DFT results

The reaction HfCp(NMe2)3 → C11H22HfN3* + H* (by C-H scission; HfCp(NMe2)3 = (cyclopentadienyl)tris(dimethylamido)hafnium) at a full inhibitor layer of acetic acid (bound by AcOH → C2H3O2* + ½ H2; 7.4 per nm²), less one molecule per cell, on bare W(110) (1.48 nm² cell, gas at 10 Pa) was studied in transition-state theory on optB88-vdW//r2SCAN+rVV10 (remark: not checked against measurements; a product has no bond to the surface, and might desorb; with estimated vibrations), where its log10 of the back-reaction rate constant in s⁻¹ at 250 °C equals -0.4. hexagonal Ru₂B₃ (P6₃/mmc, No. 194) (crystal structure from r2SCAN) was studied in PBEsol, where its ρλ along the a axis at constant λ equals 13.2 ×10⁻¹⁶ Ω m², its resistivity–mean free path product for transport along c, constant-λ approximation equals 19.6 ×10⁻¹⁶ Ω m² and its ρ×λ figure of merit (constant mean free path, from the isotropic average of the conductivity tensor) equals 14.8 ×10⁻¹⁶ Ω m². Si(OH)F₂–OSiH₃ + H₃O⁺(aq) (Si–O acid hydrolysis, SiO₂ cluster model) (associative pathway, 3 additional explicit waters, etchant concentration 1 mol/L) was studied in PBE0-D3(BJ)/SMD//B3LYP-D4 (remark: this method missed its lab check; in ωB97M-V/SMD it lies below a neighboring minimum, so is no barrier from that side; probably too high, as the hydronium must stay beside the bond), where its ΔG‡ for H transfer via TS3 measured from the separated reactants at 25 °C equals 69.4 kJ mol⁻¹. An O atom (neighbours Ga at 1.81 Å (which has 4 O), Ga at 1.83 Å (4 O), In at 2.19 Å (6 O); 1.63 Å from the defect) at an O vacancy (charge +2; the missing O was bonded to 1 In and 3 Ga; nearest metals In at 2.0 Å, Ga at 2.3 Å, Ga at 2.5 Å, Ga at 2.6 Å and Ga at 2.9 Å) in In-Ga-O in the amorphous phase (In:Ga at. ratio 1:1) (1 eV broadening, energies calibrated against the measured ZnO peak) was studied in r2SCAN with a full core hole (remark: such values missed their lab check; a learned potential made the glass), where its 5th peak energy in O K-XANES (of 6 peaks) equals 544.0 eV and its 6th peak energy in O K-XANES (of 6 peaks) equals 547.5 eV.